[HSE06] orthorhombic Br5 Cs1 In1 Rb1 (Pmmm): D_calc = 3.656 g/cm3, average distance from each atom to its closest neighbor = 2.969 angstrom, unit-cell edge length a = 5.488 angstrom, b-axis length = 7.697 angstrom, lattice parameter c = 7.878 angstrom, average distance between Cs and its 10 nearest neighbours = 3.923 angstrom